At the LAK level, interstitial O in a stack of amorphous Al2O3 between Mo(110) electrodes (3.8 Å from the electrode's outer plane at interface 1, in the amorphous Al2O3, 8.9×10¹³ per cm²) (remark: one site in one model; includes another atom's leaving its site; includes a wider rearrangement of the stack; another form of the defect shifts it differently; only its sign was checked against measurements) shows a change in electron barrier height, ΔΦ_B,n (positive = higher EWF) of -0.08 eV.

At the r²SCAN level, an N vacancy in a stack of amorphous HfO2 and amorphous SiO2 between TiN(001) electrodes with 1.7 more O per nm² (4.2 Å inside the electrode from interface 1 (with the amorphous HfO2), at a site bonded to 6 Ti, 8.6×10¹³ per cm²) (remark: one site in one model; only its sign was checked against measurements) shows a change in electron barrier height, ΔΦ_B,n (positive = higher EWF) of -0.01 eV.

According to GGA-PBEsol, interstitial hydrogen in an m-HfO2(001) stack contacted on both sides by TaN(001) electrodes (embedded 3.3 Å in the electrode at interface 1, 7.5×10¹³ cm⁻²) (remark: one site in one model; includes a wider rearrangement of the stack; only its sign was checked against measurements) has a change in electron barrier height, ΔΦ_B,n (positive = higher EWF) of 0.00 eV.

At the GGA-PBEsol level, the N vacancy in TiN(001)/a-ZrO2/TiN(001) (electrode surface layer at interface 1, local coordination 5×Ti, areal concentration 8.6×10¹³ cm⁻²) (remark: one site in one model; the oxide holds a little charge at the Fermi level; only its sign was checked against measurements) shows a change in electron barrier height, ΔΦ_B,n (positive = higher EWF) of -0.02 eV.

According to HSE, Al-for-Ti substitution in the TiN(001)/a-HfO2/TiN(001) stack (interface 1, electrode-side interfacial plane, coordination 5 N + 1 O, 8.6×10^13 cm^-2) (remark: one site in one model; only its sign was checked against measurements) has a change in electron barrier height, ΔΦ_B,n (positive = higher EWF) of -0.03 eV.

At the r²SCAN level, C on O's site in a stack of orthorhombic Hf0.5Zr0.5O2 between TiN(111) electrodes with 5.6 more O per nm² (1.4 Å from the electrode's outer plane at interface 1, at a site bonded to 2 Hf + 3 Ti, 6.3×10¹³ per cm²) (remark: one site in one model; the oxide holds a little charge at the Fermi level; only its sign was checked against measurements) shows a change in electron barrier height, ΔΦ_B,n (positive = higher EWF) of 0.15 eV.

According to LAK, N on O's site in a stack of amorphous Al2O3 between TaN(001) electrodes with 4.8 more O per nm² (2.1 Å from the electrode's outer plane at interface 1, at a site bonded to 2 Al + 1 Ta, 8.0×10¹³ per cm²) (remark: one site in one model; only its sign was checked against measurements) has a change in electron barrier height, ΔΦ_B,n (positive = higher EWF) of 0.04 eV.

At the HSE level, the N vacancy in TiN(001)/a-Al2O3/TiN(001) (in the electrode, 4.2 Å from interface 1, coordinated by 6 Ti, 8.6×10¹³ cm⁻²) (remark: one site in one model; only its sign was checked against measurements) shows a change in electron barrier height, ΔΦ_B,n (positive = higher EWF) of 0.02 eV.

According to r²SCAN, La on Hf's site in a stack of amorphous HfO2 between Ti3AlC(001) electrodes (2.7 Å from the electrode's outer plane at interface 1, at a site bonded to 1 Al + 5 O, 7.2×10¹³ per cm²) (remark: one site in one model; the oxide holds a little charge at the Fermi level; only its sign was checked against measurements) has a change in electron barrier height, ΔΦ_B,n (positive = higher EWF) of 0.11 eV.

At the r²SCAN level, interstitial H in a stack of orthorhombic Hf0.5Zr0.5O2 between W(001) electrodes with 6.0 more O per nm² (embedded 3.1 Å in the electrode at interface 2, 7.5×10¹³ cm⁻²) (remark: one site in one model; only its sign was checked against measurements) shows a change in electron barrier height, ΔΦ_B,n (positive = higher EWF) of 0.00 eV.

According to GGA-PBEsol, TiN(001)/a-SiO2/TiN(001) stack with 1.7 excess O nm⁻² and an interstitial N (2.0 angstrom from the electrode's outer atomic plane at interface no. 1, 8.6×10¹³ per square centimetre) (remark: one site in one model; another form of the defect shifts it differently; only its sign was checked against measurements) has a change in electron barrier height, ΔΦ_B,n (positive = higher EWF) of 0.22 eV.

According to HSE, Al on Pt's site in a stack of amorphous HfO2 between Pt(111) electrodes (in the electrode's outer plane at interface 1, at a site bonded to 1 O + 9 Pt, 9.9×10¹³ per cm²) (remark: one site in one model; run without spin; only its sign was checked against measurements) has a change in electron barrier height, ΔΦ_B,n (positive = higher EWF) of -0.06 eV.

According to GGA-PBEsol, C substituting for O in amorphous Al2O3 sandwiched between Ru(0001) electrodes (at interface 1, 1.3 Å away from the last atomic plane of the electrode, bonded to 2×Al and 1×Ru, 10.5×10¹³ cm⁻²) (remark: one site in one model; the defect moves or rebonds away from this site; only its sign was checked against measurements) has a change in electron barrier height, ΔΦ_B,n (positive = higher EWF) of -0.13 eV.

According to GGA-PBEsol, substitutional La_Hf in a W(110)/m-HfO2(010)/W(110) stack with 5.6 excess O atoms per nm² (2.7 Å from the outermost electrode plane at interface 1, site bonded to 6 O, 9.4×10¹³ cm⁻²) (remark: one site in one model; another form of the defect shifts it differently; only its sign was checked against measurements) has a change in electron barrier height, ΔΦ_B,n (positive = higher EWF) of 0.24 eV.